Simulation summary

| crystal | space group | theory | d(log moment)/d(log volume) | bulk modulus B [GPa] |
|---|---|---|---|---|
| Ba₆MgSi₂ | Immm, no. 71 | r2SCAN meta-GGA | 0.37 | 13.9 |
| Sc₂Mn₃Si | P6₃/mmc, no. 194 | r2SCAN meta-GGA | 1.24 | 77.6 |